First-principles data

crystal, system, method, "log10 of the forward rate constant in s⁻¹ at 200 °C, per site at unit coverages", "log10 of the forward rate constant in s⁻¹ at 300 °C, per site at unit coverages", "log10 of the forward rate constant in s⁻¹ at 400 °C, per site at unit coverages", base-10 logarithm of the per-site reverse rate constant in s⁻¹ at 300 °C and unit coverages
elementary step acac* + NH3* -> Hacac* + NH2* on the Ru(10-11) surface, "Hacac: acetylacetone (enol), acac: acetylacetonate", harmonic transition-state theory on RPBE//rev-vdW-DF2, 0.8, 2.8, 4.2, 7.8